{"compound": "ZnMnAsO", "space_group": "P4/nmm", "system": "neutral As-on-Mn antisite, 32-atom cell", "method": "PBEsol", "D(E) averaged from about 0.4 eV below to about 0.4 eV above EF [states/eV per atom]": 0.339, "spin polarisation in the vicinity of the Fermi level [%]": 11.22, "cell spin magnetic moment [μB]": 5.196, "maximum atom-resolved spin moment [μB]": 3.593}
{"compound": "HfZrPtTe6", "space_group": "P3m1", "system": "neutral V_Te (site 4 of 6), 36-atom cell", "method": "r2SCAN+D3(BJ)", "D(E) averaged from about 0.4 eV below to about 0.4 eV above EF [states/eV per atom]": 0.301}
{"compound": "Ti2Co4Al3", "space_group": "P-3m1", "system": "neutral Al vacancy (14-fold site), 36-atom cell", "method": "r²SCAN", "D(E) averaged from about 0.4 eV below to about 0.4 eV above EF [states/eV per atom]": 0.374, "spin polarisation in the vicinity of the Fermi level [%]": 46.38, "cell spin magnetic moment [μB]": 16.64, "maximum atom-resolved spin moment [μB]": 1.427}
{"compound": "La8Sn5P", "space_group": "I-4", "system": "Pb_Sn (site 1 of 2), 1 in 10", "method": "r2SCAN+SOC", "D(E) averaged from about 0.4 eV below to about 0.4 eV above EF [states/eV per atom]": 0.666}
{"compound": "4Hb-TaSe2", "space_group": "P63/mmc", "system": "Ta-site vanadium (site 2 of 2), 25% V", "method": "r2SCAN+D3(BJ)", "remark": "doubtful", "D(E) averaged from about 0.4 eV below to about 0.4 eV above EF [states/eV per atom]": 0.417, "spin polarisation in the vicinity of the Fermi level [%]": 18.98, "cell spin magnetic moment [μB]": 0.387}
{"compound": "1T-NbS2", "system": "Se_S, 5.56% Se", "method": "r2SCAN+D3(BJ)", "D(E) averaged from about 0.4 eV below to about 0.4 eV above EF [states/eV per atom]": 0.474}
{"compound": "Os2B3", "space_group": "P63/mmc", "system": "Ag_Os, 1 in 16", "method": "r²SCAN", "D(E) averaged from about 0.4 eV below to about 0.4 eV above EF [states/eV per atom]": 0.176}
{"compound": "GeSiCSn", "space_group": "Pm", "system": "neutral V_Ge (next to 1 Si and 3 Sn), 32-atom cell", "method": "PBEsol", "D(E) averaged from about 0.4 eV below to about 0.4 eV above EF [states/eV per atom]": 0.192}